| Crystal | Symmetry | System | Theory | Remark | Result | measured |
|---|---|---|---|---|---|---|
| TiNbC | P3m1 | - | PBEsol | - | resistivity times mean free path, ρλ (in the basal plane) 8.120 10⁻¹⁶ Ω m²; resistivity times mean free path, ρλ (along c) 9.533 10⁻¹⁶ Ω m² | - |
| wurtzite indium mononitride | P63mc, hexagonal | external pressure of 15 GPa | PBEsol | - | lattice constant a 3.431 Å; lattice constant c 5.521 Å; density 7.599 g/cm³; mean distance to the nearest neighbour 2.089 Å; shortest distance from In to its first shell of neighbours 2.089 Å; longest distance from In to its first shell of neighbours 2.098 Å | InN (hexagonal, P63mc) at ambient pressure: a = 3.548 Å; InN (wurtzite, P63mc) at ambient pressure: density 6.81 g/cm³ (300 K) |
| hcp yttrium | - | - | PBE | without LO-TO splitting | highest zone-center phonon 149 cm⁻¹ | - |
| RhPtIr2 | P4/mmm | - | PBE | - | density of states within about 0.2 eV of the Fermi level 1.197 states/eV per atom; mean Fermi velocity 4.272 10⁵ m/s | - |